Within r2SCAN, Br trapped at a vacancy in Rh (Fm-3m) (Br next to 12 Rh) is found to have a shortest Br-Rh distance of 2.75 Å and a distance of Br from the nearest ideal Rh site (a vacated one) of 0.00 Å.